vanadium monocarbide in Fm$\bar{3}$m, oxygen trapped by the vanadium vacancy, 5 V neighboring O, with off-lattice displacement of host C; PBEsol on rescaled r²SCAN geometries (remark: not checked against measurements; run without spin, though r2SCAN would give the crystal moments; the lone vacancy reconstructs, with host C displaced off the lattice sites); binding energy of interstitial oxygen to the vacancy excluding ZPE (positive for attraction): 3.54 eV; zero-point-corrected vacancy binding energy E$_{bind}$ of interstitial O (ZPE from r2SCAN, positive when binding is favorable): 3.53 eV
Ta4N5 in I4/m, O trapped at a vacancy of Ta, O next to 3 Ta and 1 N, host N displaced off the lattice sites; r2SCAN meta-GGA (remark: not checked against measurements); binding energy of interstitial oxygen to the vacancy excluding ZPE (positive for attraction): 0.63 eV; ZPE-corrected binding energy of interstitial oxygen to the vacancy (positive for attraction): 0.66 eV